compound; symmetry; case; theory; remark; highest optical phonon frequency at Γ [cm⁻¹]
SrSnSO6; P312, #149; -; r2SCAN; without LO-TO splitting; 748
TaPt5; C2/m, #12; -; EAM (force field); without LO-TO splitting; 160
BeHgGe2As4; I-42m; -; PBEsol; without LO-TO splitting; 512
wurtzite MgTe; P63mc; -3% uniaxial strain along [11-20]; LDA; without LO-TO splitting; 274
ordered Cs0.75Rb0.25AsH; P1, #1; at 2 GPa; r2SCAN; without LO-TO splitting; 2028
ordered AlAs0.6P0.4; R3m, #160; -; PBEsol; without LO-TO splitting; 449
NaCaLaBr6; P3, #143; (11-20)-plane biaxial strain: -1.5%; PBEsol; without LO-TO splitting; 155
Na3VH6; R-3, #148; at the lattice parameters of Na3CrH6; PET-OMat-S (machine-learned potential); without LO-TO splitting; 1591